DFT results

DD-r2SCAN predicts that Zr on La's site next to a vacancy of O in hexagonal La2O3 (space group P-3m1) (in its lowest form at each charge) (remark: the supercell may bias an open shell's anisotropy; not checked against measurements) has a minimum principal component of the elastic dipole tensor, charge state +2, Fermi level at the valence band maximum (positive for expansion) of -13.3 eV, a P_2 (principal elastic dipole components ordered P_1 ≤ P_2 ≤ P_3, positive = expansive), q = +2, E_F = E_VBM of -13.3 eV and a largest principal value of the elastic dipole tensor in charge state +2 with the Fermi level at the VBM (positive for lattice expansion) of -1.9 eV.

HSE predicts that a nitrogen–titanium defect pair (Nᵢ–Ti_Hf) in monoclinic hafnium oxide (space group P2₁/c, #14) (charge +2, spin 1/2, about C1 symmetry, nucleus: Hf with 7 O at 2.03 to 2.43 Å, 3.23 Å from the atom with the most spin) has a net unpaired spin inside the atomic Voronoi polyhedron of 0.008 electrons, a p-projected spin magnetization within the atom's PAW sphere of 0.001 electrons and a d-orbital spin population in the atom's PAW sphere of 0.006 electrons.

r2SCAN-D4/SMD//B3LYP-D4 gives the aqueous oxidation of the Ge-Ge bond of Ge(OH)2-Ge on an edge of a ten-atom cage cut from germanium and capped with H, as on a (100) face (a cluster model of germanium) by HO2⁻ (3 further explicit waters, etchant at 1 mol/L, multistep oxidation) (remark: this method missed its lab check; ωB97M-V's barriers for Ge and SiGe are far above those from measured etch rates) an effective activation Gibbs energy at 25 °C (maximum rise above the lowest preceding minimum, reactants included) of 33.9 kJ/mol and a log10 of the Eyring rate constant per bond (s⁻¹) at 25 °C and 1 M etchant of 6.8.

r2SCAN+rVV10//rev-vdW-DF2 predicts that Si(CH₃)₂ on Al/Cu-terminated θ-CuAl₂(101) (remark: the same calculation in rev-vdW-DF2 missed its lab check) has a formation energy taking CH₄(g), SiH₄(g) and H₂(g) as reference states of 0.17 eV.

harmonic transition-state theory on r2SCAN+rVV10//rev-vdW-DF2 gives cleavage of SiH₃N(CH₃)₂* into SiH₂N(CH₃)₂* and H* on CsCl-structured RuSi(110) with Ru/Si termination and 14.4 preadsorbed Si per nm² (cell cross-section 0.97 nm^2) (remark: the same calculation in rev-vdW-DF2 missed its lab check on clean surfaces' barriers; the surface itself rearranges; may be too fast, as any rise to the separated fragments isn't counted) a log₁₀ of the forward rate constant k_f (s⁻¹) at 200 °C of 4.3, a log₁₀ of the forward rate constant k_f (s⁻¹) at 300 °C of 5.8, a log₁₀ of the forward rate constant k_f (s⁻¹) at 400 °C of 6.9 and a log10 of the probability of reaction per surface impingement from the gas at 300 °C of -5.9.

RPBE//rev-vdW-DF2 gives N₂H₄(ads) → NH₂NH(ads) + H(ads) on Rh(111) with 1.3 nm⁻² of preadsorbed hexafluoroacetylacetonate (1.57 nm² cell, hfac: hexafluoroacetylacetonate) (remark: not checked against measurements) a reaction energy with each species adsorbed separately of -0.12 eV.

r²SCAN predicts that cubic BN (F-43m) with S on 3.12% of the N sites (2.7×10²¹ cm⁻³) (periodic array of neutral dopants, at the undoped r2SCAN lattice, no spin-orbit coupling) (remark: not checked against measurements) has a Fermi velocity relative to that of the undoped band, corrected for supercell zone folding of 0.96, a retained spectral weight (unfolded band, Fermi surface) of 95 %, a S band character at E_F of 8.2 % and a projected weight of the undoped band on the atom to be replaced, at the Fermi surface of 1.2 %.

ωB97M-V/C-PCM//B3LYP-D4 gives the aqueous cleavage of the Si-B bond of SiF3-BH3⁻ (a cluster model of boron-doped silicon) by water (3 further explicit waters, in pure water, associative path) (remark: this method missed its lab check) an effective activation Gibbs energy at 25 °C (maximum rise above the lowest preceding minimum, reactants included) of 143.8 kJ/mol and a lg(k/s⁻¹) per bond from Eyring theory in pure H2O at 25 °C of -12.4.

r2SCAN on HSE06 geometries predicts that Ni on Al's site in α-Al2O3 (space group R-3c) (charge -2, spin 1/2, about C1 symmetry, nucleus: O with 3 Al at 1.79 to 1.88 Å and 1 Ni at 1.97 Å, 1.97 Å from the atom with the most spin) (remark: in a test radical the isotropic part was over 25% off the all-electron value) has a ¹⁷O Fermi contact term of -22.5 MHz and an anisotropic ¹⁷O hyperfine coupling constant b (A∥ = a + 2b) of -5.40 MHz.

r2SCAN-D4/SMD//B3LYP-D4 with no outer waters gives the aqueous conversion of [Ce(NO3)(H2O)7]²⁺ (capped square antiprismatic, doublet, ligand bound by 2 O) to [Ce(NO3)(H2O)6]²⁺ (dodecahedral, doublet, ligand bound by 2 O) (balanced by liquid water; ligand, in any protonation state: nitrate) (remark: not checked against measurements; Ce's f orbital was held fixed, which can move it by several kJ/mol) a change in standard Gibbs free energy at 25 °C of 6.1 kJ/mol.

harmonic transition-state theory on rev-vdW-DF2 gives the NbSi₂(101̄2) surface reaction SiBr₂* → SiBr* + Br* (Si-terminated slab, 15.6 at./nm² of preadsorbed Si) (cell cross-section 1.53 nm^2) (remark: this method missed its lab check on clean surfaces' barriers; the surface itself rearranges; an adsorbed state may be short-lived; the layer has a lower arrangement that the search missed; the layer is metastable) a log₁₀ of the forward rate constant k_f (s⁻¹) at 200 °C of 9.1, a log₁₀ of the forward rate constant k_f (s⁻¹) at 300 °C of 9.7 and a log₁₀ of the forward rate constant k_f (s⁻¹) at 400 °C of 10.2.

r²SCAN gives an O atom (bonded to 3 In; 3.61 Å from the defect) at an O vacancy (charge 0; the missing O was bonded to 3 In and 1 Ga; nearest metals In at 1.8 Å, In at 2.0 Å, Ga at 2.1 Å, In at 2.7 Å and Ga at 3.7 Å) in In-Ga-O in the amorphous phase (In:Ga at. ratio 3:1) (remark: not checked against measurements; a learned potential made the glass; it may ionize in a larger cell; with the core hole its sign may differ) an initial-state ΔBE(O 1s) vs. the O mean in the defect-free film of -0.64 eV and a defect-induced initial-state shift in the O 1s binding energy of the same atom of -0.10 eV.

optB88-vdW//rev-vdW-DF2 gives the reaction Ir(cod)(Cp)* → Ir(Cp)* + cod* on Ir(111) precovered with 5.6 CO per nm² (1.61 nm² cell, cod: 1,5-cyclooctadiene) (remark: the same calculation in rev-vdW-DF2 missed its lab check on clean surfaces' barriers; the barrier may be too high, as the path starts above the reactants' lowest state; DFT didn't follow the whole path; the clean surface's value is doubtful) a change in apparent activation energy relative to the clean surface, both measured from the gas phase of 0.26 eV.

ωB97M-V/C-PCM//B3LYP-D4 predicts that the cleavage of the Si(OH)₂-O Si-O bond in ring Si(OH)₂O(SiH₂O)₂ (strained-SiO₂ cluster model) by HF in the presence of HCl, in water (3 additional explicit water molecules, 1 M preassociated etchant, associative pathway) (remark: this method missed its lab check) has a free energy of the pre-reaction complex with respect to the isolated reactants at 25 °C of 19.5 kJ/mol, a Gibbs energy of activation for TS1 measured from the separated reactants (Si-F formation and H transfer, 25 °C) of 63.3 kJ/mol, a ΔG(INT1, adduct) at 25 °C relative to separated reactants of 27.9 kJ/mol, a G_rel of intermediate 2 (adduct, 25 °C, reference: reactants at infinite separation) of 52.2 kJ/mol and a Gibbs free energy of the product complex relative to the separated reactants at 25 °C of -10.3 kJ/mol.

optB86b-vdW on r2SCAN geometries predicts that vacancy-mediated migration of aluminum in cubic HfC (hafnium carbide) (space group Fm3̄m, #225) (substitutional on the C site, paired with a C vacancy, chemical potentials limited by the elemental phases or spontaneous vacancy formation, competing compounds neglected) (remark: the same calculation in r2SCAN missed its lab check; diffusion in real samples may be far faster) has a Q with thermal equilibrium vacancies (Hf-rich limit) of 2.87 eV and a Q with thermal equilibrium vacancies (C-rich limit) of 4.28 eV.

r²SCAN gives an In atom (neighbours O at 2.08, 2.17, 2.18, 2.24 and 2.26 Å; H at 1.96 Å; nearest metal In at 3.16 Å; 1.96 Å from the defect) at an O vacancy holding two H (charge +2; as one H on metal and a hydroxyl; the missing O was bonded to 4 In; nearest metals In at 2.1 Å, In at 2.3 Å, In at 2.3 Å, In at 2.6 Å and Ga at 3.5 Å) in amorphous In-Ga-Zn oxide (In:Ga:Zn = 3:1:2) (remark: such values missed their lab check, which had only other elements; a learned potential made the glass) a ¹¹⁵In quadrupolar coupling constant C_Q of 212 MHz and a η_Q of 0.40.